Simulation summary

Within r²SCAN, Tl$_{3}$SbS$_{3}$ [R3m] is found to have a net magnetization of 0.00 μB/atom.